At the r2SCAN+rVV10 level, an unsupported 8-cation-layer Hf0.5Zr0.5O2 (100) slab cleaved from the tetragonal P42/nmc phase (layered order with alternate Hf and Zr planes, 3.6 × 3.6 × 5.2 Å reference cell for indices, -3% biaxial lattice strain, no surface passivation) (remark: not checked against measurements) shows an energy of the equally strained parent crystal relative to the unstrained bulk monoclinic (P21/c) phase of 123.3 meV per cation.

At the PBEsol on r2SCAN+rVV10 geometries level, a Pca2_1 HfO2 (011) slab in vacuum (8 cation layers) (polar axis along c, under -3% biaxial strain, 1 OH⁻ adsorbed on the positive surface and 1 H⁺ on the negative surface per 35 Å² cell) (remark: not checked against measurements) shows an energy of the equally strained parent crystal relative to the unstrained bulk monoclinic (P21/c) phase of 136.1 meV per cation.